orthorhombic VO₂ in Imma, moments aligned ferromagnetically | PBEsol | lattice constant a: 3.797 Å | lattice constant b: 5.870 Å | lattice constant c: 8.389 Å | density: 2.946 g/cm³ | mean distance to the nearest neighbour: 1.791 Å [experimental value: VO2 (monoclinic, P21/c): density 4.65 g/cm³ (X-ray density)]
WMo2 in C2/m | PBEsol | volume: 15.4 Å³/atom
monoclinic Tl₄Ga₄SSe₇ in Pm, (001) biaxial strain, ε∥ = +3%, ε⊥ = 0 | LDA | theoretical band gap: 0.00 eV
tetragonal Ga₅P₂As₃ in I4̄m2, +0.5% strain applied along the [100] axis | vdW-DF-C09 | electron effective mass: 0.04 m_e